DFT results

formula & theory & remark & base-10 logarithm of the forward reaction rate constant in s⁻¹ at 200 °C & base-10 logarithm of the forward reaction rate constant in s⁻¹ at 300 °C & base-10 logarithm of the forward reaction rate constant in s⁻¹ at 400 °C & log10 of the backward rate constant in site⁻¹ s⁻¹ at 300 °C and unit coverages \\
\hline
IrH* → Ir* + H* on the Si-terminated IrSi(011) surface (b < a < c setting) & harmonic transition-state theory on r2SCAN+rVV10//rev-vdW-DF2 & the same calculation in rev-vdW-DF2 missed its lab check on barriers & 4.0 & 5.5 & 6.6 & 7.8 \\
decomposition of chemisorbed or physisorbed CHOH to surface-bound HCO and H on Al/Ir-terminated IrAl(110) & harmonic transition-state theory on rev-vdW-DF2 & this method missed its lab check on barriers & 10.8 & 11.2 & 11.5 & 4.5 \\